Simulation summary

Compound, Space group, Functional, Volume [Å³ per atom]
tetragonal Co7Fe, P4/mmm, EAM (force field), 11.2
tetragonal TlAuCs2I6, P4/mmm, DFT (r2SCAN), 43.8